{"compound": "surface-hydroxylated m-HfO2(-111) (2.3 OH_t and 2.3 OH_br per nm²)", "system": "C atom (in C7H9Ru; bonded to 3 C and Ru) of the adsorbed product of the step O-H* + Ru(EtCp)(dmpd) → O-Ru(EtCp)* + Hdmpd (dmpd = 2,4-dimethylpentadienyl), 0.76 nm⁻² coverage", "method": "PBEsol ΔSCF on r2SCAN+rVV10 geometries", "remark": "its lab check passed, but had no case like this; the product may have lower forms", "core-level C 1s binding energy (from the vacuum level of the adsorbate-free surface, calibrated to one measured line) [eV]": 290.26}